Formula  Symmetry  Case  Functional  Remark  Result
indium bismuthide  #129  -2% [110] uniaxial strain  r2SCAN+rVV10  doubtful: the k-mesh, or the interpolation on it, may be too coarse  DOS near E_F (about ±0.2 eV) 0.226 states/eV per atom; mean carrier speed at the Fermi energy 6.090 10⁵ m/s
tetragonal yttrium niobate  -  +1% biaxial strain parallel to (001)  GGA-PBEsol  -  onset energy of strong light absorption (abs. coeff. 10/μm) 4.224 eV; optical reflectance for 589 nm light 16.86 %; refractive index n (λ = 589 nm) 2.394; k at 589 nm 0.000; refractive index n (λ = 193 nm) 2.569; k at 193 nm 0.985
MoFeB2  #62  -  r2SCAN meta-GGA  -  lattice parameter along the a axis 5.223 Å; unit-cell parameter b 3.184 Å; unit-cell parameter c 8.815 Å; ρ 7.857 g/cm^3; mean nearest-neighbour (NN) spacing 1.976 Å
Mn4CoAl5  #123  +0.5% biaxial strain parallel to (001)  WC  -  computed VBM–CBM gap 0.00 eV
ScLu2TaO7  #63  -  MACE-MPA-0 (machine-learned potential)  -  enthalpy of formation -3.52 eV atom⁻¹
VPd6In  #123  -  rVV10  without LO-TO splitting  maximum zone-center phonon frequency (no LO-TO splitting) 216 1/cm
NaZrPO5  #15  -  r2SCAN meta-GGA  -  onset energy of strong light absorption (abs. coeff. 10/μm) 5.181 eV; optical reflectance for 589 nm light 8.350 %; refractive index n (λ = 589 nm) 1.813; k at 589 nm 0.000; refractive index n (λ = 193 nm) 1.636
Nb6Pd3Au  #38  -  GGA-PBEsol  doubtful  DOS near E_F (about ±0.2 eV) 0.821 states/eV per atom
NaAg2AlCl6  #146  -  GGA-PBEsol  -  average volume per atom 21.8 Å³ per atom
RuCo7  #47  -  GAM  -  DOS near E_F (about ±0.2 eV) 1.197 states/eV per atom; spin polarization near E_F -63.85 %; maximum local spin moment 1.915 μ_B
C14N2H6SeS  P1  at 6 GPa  r2SCAN+D3(BJ)  -  lattice parameter along the a axis 3.432 Å; unit-cell parameter b 5.384 Å; unit-cell parameter c 11.89 Å; ρ 2.399 g/cm^3; mean nearest-neighbour (NN) spacing 1.250 Å; shortest center-to-vertex distance in the Se coordination polyhedron 1.851 Å
Nb3TeSe5  Cm  -  rVV10  -  DOS near E_F (about ±0.2 eV) 0.428 states/eV per atom